With LC-ωPBE-D3(BJ)/SMD//B3LYP-D4, we obtain for the combined attack of H$_{3}$PO$_{4}$ and H$_{3}$O⁺ on a Si(OSiH$_{3}$)$_{3}$-OSiH$_{3}$ cluster representing SiO$_{2}$ with Si–O bond rupture in aqueous medium (microsolvated by 3 additional H2O, c(preassociated etchant) = 1 mol/L, associative path) (remark: this method missed its lab check; the change with temperature is unreliable) a log10 of the Eyring rate constant per bond (s⁻¹) at 80 °C and 1 M preassociated etchant of -0.3 and a log10 of the Eyring rate constant per bond (s⁻¹) at 160 °C and 1 M preassociated etchant of 0.0.